Computed values

(100) ScTiCu4 surface [No. 123], top layer a half layer of ScCu2, then TiCu2
functional: r2SCAN
E_surf: 2.21 J m⁻²

(110) L12 Cu3Zn surface, top layer a half layer of Cu, then CuZn
functional: r2SCAN
E_surf: 1.68 J m⁻²